First-principles data

PET-OMat-S (machine-learned potential) run on RhCo2 (P-3m1) finished: bulk modulus B = 189 GPa
HSEsol run on SnGeO2, sheet, +2.4% uniaxial strain along a shortest lattice vector finished: EA = 2.34 eV
r2SCAN run on AlInO3 (R3) (remark: doubtful: it includes the strain energy of another functional's geometry) finished: energy relative to the R32 ordering with 75% unlike pairs = 0.882 meV per atom
r²SCAN+rVV10 run on ZrSnS2Se2 (Cm), +2.4% biaxial strain in the (100) plane finished: density of electronic states g(E) within roughly 0.2 eV on either side of the Fermi level = 0.096 states/eV per atom
MACE-MPA-0 (machine-learned potential) run on Lu2La2N3F3 (Pm), under biaxial strain of -1% in the (001) plane finished: V/N = 16.0 Å³/atom
PBE run on Co4GeSi3 (R3) finished: V/N = 11.3 Å³/atom
PBE run on Ag3ClBr2 (P-3m1) (remark: doubtful) finished: ε(0) = 17.5
rSCAN run on TiSi3C4 (P-4m2) finished: theoretical minimum direct band gap = 1.688 eV